{"formula": "CsCl-type TlBr", "sg": "Pm-3m", "observed": "C44 = 7.57 GPa (cubic, single crystal, 298 K)", "xc": "HSEsol", "elastic stiffness constant C33 [GPa]": 43.6, "elastic stiffness constant C44 [GPa]": 9.7, "elastic stiffness constant C66 [GPa]": 9.7}
{"formula": "cubic NaClO3", "observed": "a = 6.58 Å (G0_1 (NaClO3 type), diffraction)", "xc": "BLYP", "unit cell dimension a [Å]": 6.768}